baddeleyite-type hafnium oxide, Hᵢ–Oᵢ, charge 0, spin 1/2, about C1 symmetry, nucleus: O with 1 O at 2.02 Å, 3 Hf at 2.18 to 2.19 Å and 1 H at 2.28 Å, with the most spin | HSE (remark: this charge is never the stable one) | principal ¹⁷O hyperfine value (smallest in size) 63.6 MHz | principal ¹⁷O hyperfine value (middle in size) 64.0 MHz | principal ¹⁷O hyperfine value (largest in size) -271 MHz | core-polarization part of the isotropic ¹⁷O hyperfine coupling 96.6 MHz
alpha-quartz silica, Ge_Si–V_O, charge -1, spin 1/2, about C1 symmetry, nucleus: O with 1 Si at 1.58 Å and 1 Ge at 1.84 Å, 1.84 Å from the atom with the most spin | HSE (remark: a lower, rearranged state exists) | principal ¹⁷O hyperfine value (smallest in size) -22.5 MHz | principal ¹⁷O hyperfine value (middle in size) -23.3 MHz | principal ¹⁷O hyperfine value (largest in size) -34.7 MHz | core-polarization part of the isotropic ¹⁷O hyperfine coupling 2.13 MHz